Simulation summary

compound; symmetry; theory; computed smallest direct gap [eV]
LiTaPtCd; F-43m; hybrid DFT (HSE06); 1.579